Simulation summary

| Formula | Symmetry | Functional | Formation enthalpy [eV per atom] |
|---|---|---|---|
| C3 N5 Zr8 | #8 | PBEsol | -1.6 |